Simulation summary

crystal; symmetry; system; method; remark; result; measured
Co4Au5In; P4/mmm, No. 123; on the lattice of Co4Pt5In; DFT (PBEsol); -; net magnetic moment μ 0.65 Bohr magnetons per atom; -
C5H4F2OS2; C2/c, No. 15; +1.5% biaxial strain in the (100) plane; HSE06+D3; -; theoretical minimum direct band gap 4.537 eV; -
BaRuN3; C2/m, No. 12; -; PET-OMAD-S (machine-learned potential); -; θD from the mean sound velocity 241.6 K; -
PbCd2S3; C2/c, No. 15; -; PET-OMAD-S (machine-learned potential); without LO-TO splitting; top zone-centre optical mode 265 cm-1; -
skippenite (Bi2Se2Te); R-3m; +2.4% uniaxial strain along [0001]; mBJ; -; average electron effective mass 0.18 m_0; -
MnGa2Al6; P-62m, No. 189; P-62m order with 67% unlike pairs; PBEsol+DMFT; not the ground state; theoretical E_gap 0.00 eV; -
CsYHgSe3; Cmcm; -; GW (G0W0 from HSE06); -; theoretical minimum direct band gap 2.799 eV; band gap 2.54 eV (orthorhombic, single crystal, (001) face, measured on (001) crystal face)
CsK2Cr3Te6; C2/m, No. 12; spins alternating (100) planes; optPBE-vdW; doubtful: it includes the strain energy of another functional's geometry; E − E(FM start) 72.00 meV per Cr atom; -
YScZn6; P4/mmm, No. 123; -; PET-MAD-S 1.6 (machine-learned potential); -; formation energy -0.25 eV atom⁻¹; -
ordered Hg0.5Zn0.5Te; P63mc, No. 186; -; Stillinger-Weber (force field); -; "arithmetic mean of the Voigt and Reuss shear moduli 17.08 GPa; Hill-averaged Young's modulus 45.81 GPa; elastic stiffness c11 77.63 GPa; elastic stiffness c12 38.72 GPa; elastic stiffness c13 32.90 GPa; elastic stiffness c33 69.34 GPa"; -
CrRu2; C2/m; -1.2% biaxial strain in the (001) plane; PET-OMat-S (machine-learned potential); -; volume 13.0 Å^3/atom; -
ordered NiBr0.5Cl1.5; P-1, No. 2; P-1 order with 50% unlike pairs; MS1; -; average electron effective mass 1.25 m_0; -
Sc8AsPBi6; Immm; +0.5% biaxial strain in the (100) plane; BEEF-vdW; -; "average DOS within approximately ±0.4 eV of the Fermi level 0.311 states/eV per atom; strain energy 0.457 meV atom⁻¹; avg. in-plane stress (+ = tension) 0.540 GPa"; -
PAt3; R-3; +1.5% biaxial strain in the (0001) plane, other dimensions held; HSE06+D3(BJ); -; theoretical minimum direct band gap 2.191 eV; -
HfZrTi2S4Se4; C2/m, No. 12; at 2 GPa; HISS; -; theoretical E_gap 0.69 eV; -
MnPd10; C2/m, No. 12; -; PET-OMat-S (machine-learned potential); -; "arithmetic mean of the Voigt and Reuss shear moduli 47.05 GPa; Hill-averaged Young's modulus 126.4 GPa; VRH Poisson's ratio 0.343; longitudinal sound speed in the polycrystalline material 4.208 km s⁻¹; shear sound speed (polycrystalline) 2.057 km s⁻¹; θD from the mean sound velocity 277.7 K"; -
Sn4SbAs2; P1; -; DFT (r2SCAN); -; average DOS within approximately ±0.4 eV of the Fermi level 0.334 states/eV per atom; -
Be2ZnSSe2; Cmc21, No. 36; -; DFT (PBEsol); -; average electron effective mass 0.42 m_0; -
orthorhombic OsB2; Pmmn, No. 59; -; DFT (r2SCAN); -; average DOS within approximately ±0.2 eV of the Fermi level 0.185 states/eV per atom; -
LuNiZn4; F-43m, No. 216; -; rMS-RPBEl; -; volume 15.3 Å^3/atom; -
PtZn2Ag2; Cm; -; hybrid DFT (HSE06); -; theoretical E_gap 0.00 eV; -
TiSnPtSe6; P3m1, No. 156; +1% uniaxial strain along [1-100]; r2SCAN+D3(BJ); -; volume 23.3 Å^3/atom; -
GaAsAl4N2P4; Cm; -; PET-OMAD-S (machine-learned potential); -; formation energy -0.46 eV atom⁻¹; -
CdCl2; -; atomically thin sheet; DFT-LDA; -; average electron effective mass 1.35 m_0; -